Simulation summary

orthorhombic BaPd5As2 (1 0 0) surface (space group Immm, orthorhombic)
functional: RPBE
WF: 3.72 eV

monoclinic Ag2HgGeTe2S2 (space group C2, monoclinic)
functional: r²SCAN
atomic volume: 27.5 Å^3/atom

cubic BaPd4Bi12 (space group Im-3, cubic)
functional: r2SCAN+rVV10
shear elastic modulus: 19 GPa
Young's modulus of elasticity: 51 GPa

tetragonal YMnB (space group P4/nmm, tetragonal)
functional: r²SCAN
incompressibility: 78 GPa

TaTe2 (space group P63/mmc)
functional: DFT-LDA
magnetization M: 0.00 μB per atom

orthorhombic TbMgNi (0 1 0) surface (space group Cmcm, orthorhombic), spin polarization neglected
functional: r²SCAN
WF: 3.53 eV

tetragonal AgMg2AlSe4 (space group I-42m, tetragonal)
functional: HSE
computed smallest direct gap: 2.90 eV
computed band gap with SOC: 2.82 eV
ρ: 4.05 g/cm^3
formation energy with respect to competing phases: -2 meV atom⁻¹

YMn2Ge2 (space group I4/mmm)
functional: r²SCAN
magnetization M: 0.00 μB per atom